Relaxed structures from a DFT study of Si on P's site at the In core of the Lomer edge dislocation in InP (F-43m)

They can include metastable forms and reference structures, such as a clean host or a free molecule. Learned potentials proposed many of the starting structures, and made any amorphous part.

The defect in the dipole's cell (In280P279Si, net moment 1 μB), relaxed in r2SCAN:
560
Lattice="20.6708 -20.9767 -2.0937 20.6722 20.9767 2.0832 0 0 16.707" pbc="T T T"
In 20.712 -18.763 -0.009
P 22.862 -17.256 -0.01
P 18.733 -17.212 -0.006
In 21.268 -12.775 -0.009
In 25.39 -12.791 -0.005
In 17.215 -12.653 -0.005
In 13.135 -12.453 -0.003
P 27.555 -11.341 -0.004
P 19.285 -11.202 -0.005
P 23.341 -11.248 0
P 11.024 -11.102 -0.002
P 15.237 -11.106 -0.003
In 8.94 -6.937 0.004
In 13.108 -6.942 0.003
In 17.191 -6.832 -0.006
In 21.2 -6.738 -0.007
In 25.357 -6.735 -0.008
In 29.583 -6.649 -0.009
In 33.808 -6.646 -0.009
P 11.027 -5.578 0.025
P 6.937 -5.436 -0.003
P 15.107 -5.433 -0.003
P 19.122 -5.223 -0.005
P 23.235 -5.221 -0.006
P 27.414 -5.172 -0.007
P 35.975 -5.171 -0.009
P 31.694 -5.056 -0.008
In 9.65 -1.221 0.045
In 12.383 -1.2 0.034
In 1.57 -0.768 0.008
In 5.713 -0.828 0.009
In 16.314 -0.835 0.004
In 20.473 -0.763 -0.003
In 24.684 -0.734 -0.006
In 38.707 -0.731 -0.01
In 28.967 -0.646 -0.008
In 34.424 -0.645 -0.009
P 20.233 -20.207 2.082
In 23.13 -15.783 2.079
In 19.011 -15.747 2.081
P 25.282 -14.304 2.083
P 21.115 -14.248 2.083
P 17.124 -14.086 2.083
In 19.3 -9.755 2.082
In 23.361 -9.751 2.085
In 27.549 -9.793 2.08
In 11.024 -9.699 2.087
In 15.229 -9.706 2.086
P 8.918 -8.338 2.091
P 13.131 -8.341 2.091
P 17.272 -8.253 2.083
P 21.31 -8.211 2.085
P 25.451 -8.249 2.083
P 29.622 -8.198 2.082
In 11.031 -4.147 2.098
In 7.051 -4.02 2.09
In 14.988 -4.015 2.088
In 18.898 -3.76 2.084
In 23.016 -3.736 2.082
In 27.262 -3.66 2.081
In 36.129 -3.658 2.079
In 31.697 -3.506 2.08
P 9.079 -2.609 2.101
P 12.972 -2.586 2.093
P 5.25 -2.283 2.088
P 16.789 -2.274 2.086
P 20.88 -2.217 2.084
P 25.045 -2.204 2.082
P 38.342 -2.204 2.078
P 29.364 -2.113 2.081
P 34.025 -2.113 2.08
In 8.47 2.008 2.078
In 13.521 2.024 2.087
In 4.214 2.182 2.079
In 17.826 2.188 2.085
In 22.009 2.215 2.083
In 26.103 2.25 2.082
In 37.289 2.251 2.078
In 29.918 2.759 2.081
In 33.472 2.758 2.08
P 11.014 3.213 2.083
P 6.45 3.628 2.103
P 15.579 3.614 2.084
P 19.853 3.719 2.083
P 23.985 3.766 2.082
P 27.81 4.07 2.081
P 35.579 4.07 2.079
P 31.695 4.471 2.08
In 8.955 8.024 2.087
In 13.101 8.02 2.085
In 17.318 8.175 2.083
In 21.453 8.203 2.083
In 25.506 8.326 2.081
In 29.585 8.525 2.081
P 11.031 9.624 2.091
P 15.164 9.635 2.085
P 19.369 9.714 2.083
P 23.433 9.774 2.082
P 27.483 9.873 2.082
In 25.525 14.146 2.08
In 17.361 14.244 2.084
In 21.515 14.238 2.083
P 19.48 15.753 2.083
P 23.591 15.751 2.082
In 20.71 -18.763 4.171
P 22.862 -17.255 4.171
P 18.733 -17.21 4.172
In 21.268 -12.773 4.172
In 25.397 -12.801 4.171
In 17.219 -12.656 4.172
In 13.136 -12.453 4.173
P 23.348 -11.255 4.171
P 27.554 -11.341 4.17
P 19.286 -11.2 4.172
P 11.024 -11.104 4.173
P 15.241 -11.111 4.172
In 8.947 -6.926 4.175
In 13.104 -6.931 4.175
In 17.192 -6.833 4.173
In 21.199 -6.733 4.171
In 25.358 -6.731 4.17
In 29.584 -6.645 4.169
In 33.809 -6.642 4.168
P 11.028 -5.56 4.178
P 6.931 -5.443 4.176
P 15.112 -5.437 4.174
P 19.122 -5.222 4.172
P 23.236 -5.22 4.171
P 27.415 -5.169 4.17
P 35.976 -5.169 4.168
P 31.695 -5.054 4.169
In 9.646 -1.226 4.172
In 12.386 -1.219 4.173
In 1.569 -0.767 4.176
In 5.715 -0.845 4.175
In 16.313 -0.837 4.172
In 20.473 -0.763 4.172
In 24.684 -0.733 4.171
In 38.707 -0.732 4.166
In 28.968 -0.646 4.17
In 34.425 -0.645 4.168
P 7.93 0.609 4.174
P 14.101 0.623 4.171
P 3.748 0.738 4.174
P 18.287 0.741 4.172
P 22.482 0.77 4.171
P 26.699 0.829 4.171
P 36.691 0.83 4.167
P 30.578 1.377 4.169
P 32.811 1.377 4.169
In 11.014 4.811 4.168
In 6.653 5.106 4.18
In 15.383 5.11 4.171
In 19.588 5.195 4.171
In 23.71 5.231 4.17
In 27.696 5.505 4.169
In 35.696 5.504 4.168
In 31.696 5.825 4.169
P 13.12 6.45 4.173
P 8.919 6.453 4.175
P 17.432 6.666 4.172
P 21.604 6.727 4.171
P 25.596 6.892 4.169
P 29.59 7.132 4.169
P 33.802 7.132 4.168
In 11.027 11.181 4.176
In 15.168 11.185 4.173
In 19.351 11.217 4.172
In 23.418 11.222 4.17
In 27.491 11.274 4.172
P 17.266 12.724 4.173
P 25.445 12.722 4.168
P 13.099 12.781 4.175
P 21.401 12.757 4.171
In 19.699 17.236 4.174
In 23.814 17.213 4.174
P 21.828 18.751 4.175
P 20.234 -20.206 6.261
In 23.132 -15.784 6.263
In 19.012 -15.747 6.262
P 25.285 -14.307 6.259
P 21.116 -14.249 6.261
P 17.124 -14.086 6.262
In 19.3 -9.755 6.262
In 23.361 -9.75 6.256
In 27.55 -9.793 6.259
In 11.024 -9.701 6.261
In 15.232 -9.71 6.259
P 8.918 -8.341 6.257
P 13.133 -8.346 6.256
P 17.273 -8.253 6.262
P 21.31 -8.21 6.258
P 25.451 -8.249 6.257
P 29.622 -8.198 6.256
In 11.025 -4.139 6.254
In 7.055 -4.019 6.26
In 14.985 -4.015 6.259
In 18.896 -3.76 6.26
In 23.015 -3.736 6.26
In 27.262 -3.659 6.259
In 36.13 -3.658 6.257
In 31.697 -3.506 6.258
P 9.074 -2.594 6.254
P 12.97 -2.585 6.255
P 5.25 -2.284 6.262
P 16.787 -2.273 6.26
P 20.879 -2.216 6.26
P 25.045 -2.204 6.259
P 38.343 -2.203 6.256
P 29.364 -2.113 6.258
P 34.026 -2.112 6.257
In 8.492 2.011 6.257
In 13.526 2.021 6.256
In 4.21 2.181 6.263
In 17.826 2.188 6.258
In 22.008 2.215 6.259
In 26.102 2.251 6.259
In 37.29 2.251 6.255
In 29.918 2.759 6.257
In 33.472 2.759 6.257
P 11.016 3.215 6.261
P 6.455 3.613 6.263
P 15.578 3.615 6.261
P 19.852 3.719 6.26
P 23.985 3.766 6.26
P 27.81 4.071 6.258
P 35.58 4.07 6.257
P 31.695 4.472 6.257
In 8.945 8.016 6.261
In 13.097 8.017 6.261
In 17.315 8.174 6.262
In 21.451 8.203 6.26
In 25.502 8.324 6.258
In 29.584 8.524 6.257
P 11.023 9.617 6.262
P 15.16 9.633 6.261
P 19.366 9.713 6.261
P 23.432 9.774 6.258
P 27.48 9.868 6.257
In 25.523 14.14 6.26
In 17.359 14.242 6.262
In 21.512 14.234 6.26
P 23.588 15.744 6.26
P 19.477 15.75 6.262
In 25.39 -12.79 8.344
P 27.556 -11.341 8.343
P 23.341 -11.248 8.341
In 8.94 -6.94 8.344
In 13.111 -6.945 8.341
In 21.2 -6.738 8.349
In 25.357 -6.735 8.348
In 29.583 -6.649 8.347
In 33.807 -6.646 8.345
P 11.028 -5.583 8.318
P 6.937 -5.439 8.349
P 15.108 -5.433 8.349
P 19.122 -5.223 8.349
P 23.235 -5.221 8.348
P 27.414 -5.171 8.347
P 35.975 -5.171 8.345
P 31.694 -5.056 8.346
In 9.648 -1.206 8.312
In 12.384 -1.199 8.313
In 5.713 -0.845 8.346
In 16.315 -0.837 8.343
In 20.472 -0.762 8.347
In 24.683 -0.733 8.348
In 38.708 -0.732 8.344
In 28.967 -0.646 8.347
In 34.425 -0.645 8.345
P 7.926 0.614 8.349
P 14.106 0.628 8.349
P 18.286 0.743 8.348
P 22.481 0.77 8.348
P 26.698 0.829 8.348
P 36.691 0.83 8.344
P 30.578 1.377 8.346
P 32.811 1.377 8.346
In 11.014 4.816 8.348
In 6.657 5.101 8.347
In 19.587 5.195 8.349
In 23.71 5.232 8.348
In 27.696 5.505 8.346
In 35.696 5.504 8.345
In 31.696 5.825 8.346
P 8.919 6.454 8.35
P 21.603 6.727 8.348
P 25.596 6.892 8.348
P 29.589 7.133 8.346
P 33.802 7.132 8.345
In 11.027 11.182 8.348
In 15.167 11.184 8.35
In 19.35 11.216 8.349
In 23.417 11.22 8.348
In 27.491 11.271 8.345
P 17.265 12.722 8.35
P 25.444 12.719 8.348
P 13.099 12.781 8.348
P 21.401 12.756 8.349
In 19.701 17.239 8.349
In 23.813 17.21 8.347
P 21.833 18.756 8.348
In 20.715 -18.763 8.352
P 22.867 -17.257 8.352
P 18.736 -17.212 8.35
In 21.268 -12.775 8.352
In 17.216 -12.654 8.351
In 13.136 -12.453 8.35
P 19.286 -11.203 8.35
P 11.024 -11.102 8.35
P 15.238 -11.107 8.35
In 17.191 -6.832 8.351
In 1.569 -0.766 8.352
P 3.749 0.74 8.354
In 15.38 5.105 8.352
P 13.12 6.451 8.351
P 17.429 6.663 8.351
P 20.238 -20.211 10.438
In 23.14 -15.787 10.45
In 19.013 -15.747 10.44
P 21.118 -14.254 10.438
P 25.282 -14.294 10.414
P 17.123 -14.087 10.438
In 19.3 -9.756 10.438
In 23.364 -9.76 10.438
In 27.55 -9.801 10.437
In 11.024 -9.701 10.438
In 15.228 -9.706 10.438
P 8.921 -8.335 10.438
P 13.128 -8.338 10.436
P 17.272 -8.253 10.438
P 25.452 -8.254 10.435
P 21.313 -8.215 10.437
P 29.621 -8.202 10.434
In 11.032 -4.212 10.41
In 7.041 -4.026 10.44
In 14.998 -4.021 10.44
In 18.894 -3.761 10.437
In 23.012 -3.737 10.436
In 27.26 -3.661 10.435
In 36.131 -3.658 10.433
In 31.697 -3.507 10.434
P 9.108 -2.635 10.371
P 12.942 -2.61 10.384
P 5.26 -2.275 10.443
P 16.78 -2.267 10.439
P 20.874 -2.215 10.437
P 25.042 -2.204 10.436
P 38.345 -2.204 10.432
P 29.363 -2.114 10.435
P 34.026 -2.113 10.433
In 8.49 2.007 10.442
In 13.503 2.022 10.43
In 4.221 2.184 10.447
In 17.819 2.19 10.433
In 22.006 2.215 10.436
In 26.101 2.251 10.436
In 37.291 2.251 10.433
In 29.918 2.759 10.434
In 33.472 2.758 10.434
P 11.013 3.222 10.439
P 6.463 3.62 10.427
P 15.567 3.607 10.443
P 19.848 3.718 10.437
P 23.983 3.765 10.437
P 27.809 4.07 10.435
P 35.58 4.069 10.434
P 31.695 4.472 10.434
In 8.957 8.025 10.438
In 13.1 8.02 10.439
In 17.317 8.176 10.438
In 21.452 8.203 10.437
In 25.505 8.326 10.436
In 29.585 8.524 10.434
P 11.031 9.625 10.433
P 15.164 9.635 10.438
P 19.368 9.714 10.438
P 23.433 9.774 10.437
P 27.483 9.872 10.435
In 25.524 14.141 10.435
In 17.36 14.242 10.437
In 21.514 14.235 10.437
P 23.591 15.746 10.436
P 19.479 15.751 10.436
In 20.713 -18.759 12.526
P 22.866 -17.28 12.524
P 18.729 -17.215 12.525
In 21.269 -12.776 12.525
In 25.398 -12.818 12.524
In 17.216 -12.654 12.526
In 13.135 -12.453 12.527
P 23.351 -11.261 12.524
P 27.556 -11.35 12.523
P 19.286 -11.203 12.526
P 11.024 -11.101 12.528
P 15.238 -11.107 12.527
In 8.945 -6.938 12.528
In 13.104 -6.943 12.527
In 17.193 -6.833 12.526
In 21.2 -6.739 12.525
In 25.356 -6.736 12.524
In 29.583 -6.65 12.523
In 33.808 -6.646 12.522
P 11.027 -5.565 12.526
P 6.94 -5.437 12.53
P 15.105 -5.435 12.527
P 19.121 -5.222 12.526
P 23.234 -5.222 12.524
P 27.414 -5.172 12.523
P 35.976 -5.171 12.522
P 31.694 -5.056 12.522
In 9.525 -1.39 12.513
In 12.504 -1.367 12.528
In 1.58 -0.768 12.523
In 5.724 -0.825 12.528
In 16.305 -0.832 12.526
In 20.465 -0.764 12.525
In 24.68 -0.733 12.524
In 38.711 -0.731 12.521
In 28.966 -0.646 12.523
In 34.425 -0.645 12.522
P 7.999 0.583 12.536
P 14.048 0.614 12.53
P 3.744 0.738 12.535
P 18.275 0.746 12.525
P 22.475 0.769 12.524
P 26.696 0.828 12.524
P 36.692 0.828 12.52
P 30.577 1.377 12.522
P 32.81 1.376 12.522
In 11.019 4.822 12.535
In 6.661 5.104 12.541
In 15.385 5.111 12.528
In 19.589 5.195 12.526
In 23.711 5.232 12.525
In 27.697 5.505 12.523
In 35.696 5.504 12.522
In 31.696 5.825 12.522
P 8.932 6.468 12.51
P 13.128 6.455 12.527
P 17.434 6.666 12.526
P 21.604 6.726 12.525
P 25.597 6.893 12.524
P 29.59 7.133 12.523
P 33.802 7.133 12.522
In 11.026 11.176 12.529
In 15.169 11.185 12.527
In 19.352 11.218 12.526
In 23.419 11.222 12.525
In 27.494 11.274 12.524
P 17.267 12.724 12.527
P 25.446 12.722 12.525
P 13.097 12.778 12.527
P 21.403 12.758 12.526
In 19.703 17.237 12.524
In 23.819 17.213 12.523
P 21.835 18.753 12.521
P 20.23 -20.21 14.612
In 23.139 -15.786 14.6
In 19.012 -15.746 14.611
P 21.117 -14.253 14.612
P 25.281 -14.295 14.631
P 17.122 -14.086 14.614
In 19.3 -9.756 14.613
In 23.364 -9.76 14.61
In 27.55 -9.801 14.609
In 11.024 -9.701 14.617
In 15.228 -9.706 14.615
P 8.922 -8.335 14.619
P 13.128 -8.338 14.618
P 17.272 -8.253 14.614
P 25.452 -8.254 14.612
P 21.313 -8.215 14.613
P 29.621 -8.202 14.611
In 11.026 -4.205 14.639
In 7.043 -4.017 14.616
In 14.997 -4.02 14.613
In 18.892 -3.76 14.614
In 23.012 -3.737 14.612
In 27.26 -3.661 14.611
In 36.132 -3.658 14.61
In 31.697 -3.507 14.61
P 5.261 -2.267 14.618
P 16.779 -2.265 14.615
P 20.874 -2.216 14.614
P 25.042 -2.204 14.612
P 38.346 -2.204 14.609
P 29.363 -2.114 14.611
P 34.026 -2.114 14.61
In 13.518 2.038 14.628
In 8.523 2.053 14.63
In 4.267 2.194 14.624
In 17.829 2.19 14.619
In 22.01 2.215 14.614
In 26.103 2.25 14.613
In 37.287 2.25 14.609
In 29.918 2.758 14.611
In 33.47 2.758 14.611
P 11.06 3.216 14.621
Si 6.487 3.618 14.612
P 15.586 3.609 14.611
P 19.855 3.718 14.614
P 23.986 3.766 14.613
P 27.81 4.07 14.611
P 35.577 4.069 14.61
P 31.693 4.472 14.611
In 8.95 8.004 14.617
In 13.1 8.02 14.617
In 17.318 8.176 14.614
In 21.453 8.203 14.613
In 25.506 8.326 14.612
In 29.585 8.524 14.611
P 11.024 9.616 14.616
P 15.164 9.635 14.615
P 19.369 9.714 14.614
P 23.434 9.774 14.613
P 27.484 9.873 14.612
In 25.524 14.145 14.613
In 17.362 14.244 14.615
In 21.516 14.238 14.614
P 19.481 15.754 14.614
P 23.593 15.752 14.614
P 9.108 -2.62 14.668
P 12.942 -2.61 14.671
P 7.939 0.595 16.702
P 14.108 0.627 16.704
P 3.729 0.733 16.703
P 18.288 0.741 16.704
P 22.482 0.769 16.702
P 26.699 0.829 16.701
P 36.689 0.828 16.697
P 30.577 1.377 16.699
P 32.81 1.376 16.699
In 11.019 4.823 16.706
In 6.659 5.1 16.69
In 15.386 5.108 16.701
In 19.59 5.195 16.702
In 23.712 5.232 16.701
In 27.697 5.505 16.7
In 35.695 5.504 16.698
In 31.696 5.825 16.699
P 8.93 6.466 16.723
P 13.129 6.454 16.705
P 17.435 6.665 16.702
P 21.605 6.727 16.702
P 25.598 6.893 16.7
P 29.59 7.133 16.7
P 33.802 7.133 16.699
In 11.026 11.176 16.704
In 15.169 11.185 16.704
In 19.352 11.218 16.702
In 23.419 11.222 16.7
In 27.494 11.275 16.7
P 17.267 12.724 16.703
P 25.446 12.722 16.7
P 13.097 12.778 16.704
P 21.403 12.758 16.702
In 19.708 17.242 16.702
In 23.821 17.219 16.702
P 21.838 18.76 16.701
